Simulation summary

| Crystal | Symmetry | Functional | Remark | Energy of mixing from Pb3Sn2S5 and Pb3Sn2Se5 in the C2/m structure [meV/atom] |
|---|---|---|---|---|
| Pb3Sn2Se3S2 | Cm, no. 8 | GGA-PBEsol | - | 5.371 |
| Pb3Sn2Se4S | Cm, no. 8 | LAK | doubtful: it includes the strain energy of another functional's geometry | -8.585 |